| Crystal | Case | Method | Remark | Zn 2p core-level shift (CLS) from the mean Zn binding energy in the pristine film [eV] |
|---|---|---|---|---|
| amorphous InZnO_x (In/Zn = 1/2) | Zn atom (with a share of the trapped electrons; neighbours O at 1.96, 2.01 and 2.04 Å; nearest metal In at 2.61 Å; 1.57 Å from the defect) at an O vacancy (charge 0; the missing O was bonded to 1 In and 3 Zn; nearest metals Zn at 1.6 Å, In at 1.6 Å, Zn at 2.2 Å, Zn at 2.8 Å and In at 3.3 Å) | r2SCAN ΔSCF | not checked against measurements; a learned potential made the glass; it may ionize in a larger cell | -0.11 |